Task: estimate the MACE-MPA-0 (machine-learned potential) result for NiAuSn4 (P4/mmm).
Answer: bulk modulus B 75 GPa

Q: What does PET-OMat-S (machine-learned potential) give for CaMn₂NP (Cmcm)?
A: The bulk modulus B is 131 GPa.

Task: estimate the MACE-MPA-0 (machine-learned potential) result for MnFe₅Pt₂Ni₈ (P1).
Answer: bulk modulus B 185 GPa

Q: What does LDA give for CaPdCuGa₂ (I-4m2)?
A: The bulk modulus B is 84 GPa.

Task: estimate the PBEsol result for W₂Al₅ (P4/mbm).
Answer: bulk modulus B 151 GPa

Task: estimate the PET-OMat-S (machine-learned potential) result for Ba₃SrCa₂ (P4/mmm).
Answer: bulk modulus B 10 GPa

Task: estimate the PET-MAD-S 1.6 (machine-learned potential) result for Ta3Ag2 (I4/mmm).
Answer: bulk modulus B 148 GPa

Task: estimate the PET-OMat-S+D3(BJ) (machine-learned potential) result for SrPtH₄ (Immm).
Answer: bulk modulus B 48 GPa